Simulation summary

transition-state theory on rev-vdW-DF2//r2SCAN+rVV10 (no better than guessing on published processes) gives the initial uptake of tetrakis(tert-butoxo)hafnium after the inhibitor bis(dimethylamino)dimethylsilane (100 Pa; a full layer wherever it stays) on bare Cu(111) vs. a-SiO₂ (4.1 OH/nm²) (under 10 Pa of precursor) (remark: this method missed its lab check on sticking probabilities; first steps on ideal surfaces, not a film's selectivity; one patch of a glass that a learned potential made; the limits are for a further step that takes 1 s or no time; the slab has a lower form; this approach missed its lab check on selectivity; uptake on SiO2 may be too high) a lower limit of log10 of the uptake rate on Cu(111) over that on SiO2 (250 °C) of 12.4 and a upper limit of log10 of the uptake rate on Cu(111) over that on SiO2 (250 °C) of 15.4.